Calculated properties

[r2SCAN meta-GGA] CsBiSe2 [R-3m]: average volume per atom = 34 Å³/atom
[r2SCAN meta-GGA] Pt [Fm-3m], +4.5% axial strain in the [110] direction: DOS within ~0.2 eV of E_F = 1.584 states/eV per atom, mean Fermi speed = 4.656 10⁵ m/s, direction-averaged ω_p = 9.022 eV, mean ρ_0 × λ over crystal directions = 3.771 10⁻¹⁶ Ω m², energy relative to the unstrained structure = 6.089 meV/atom, axial stress under uniaxial loading (tensile positive) = 2.143 GPa; vs expt.: unstrained Pt (Fm-3m): plasma energy 6.6 eV (300 K, infrared Drude fit)